DFT results

Q: What does optB88-vdW on rev-vdW-DF2 geometries give for an ordered monolayer of the phosphonic acid C6H2F5O3P (R-PO(OH)2 → RPO3H* + H*, R = pentafluorophenyl, H* on a surface anion) on clean AlN(10-10) surface (remark: not checked against measurements; a small difference, which magnifies errors; at one density or more, protons moved, so the layer isn't quite the equation's product; at one density or more, the molecules pull a cation off the surface, and may etch it)?
A: The incremental reaction energy per added molecule (3.24 → 4.32 nm⁻², negative if exothermic) is -2.9 eV.

Q: What does optB88-vdW on rev-vdW-DF2 geometries give for an ordered monolayer of the phosphonic acid C11H25O4P (R-PO(OH)2 → RPO3H* + ½ H2, R = 11-hydroxyundecyl) on adsorbate-free Pt(111) surface (remark: not checked against measurements; a small difference, which magnifies errors; at one density or more, includes a rearrangement of the surface)?
A: The incremental reaction energy per added molecule (4.28 → 5.00 nm⁻², negative if exothermic) is -2.6 eV.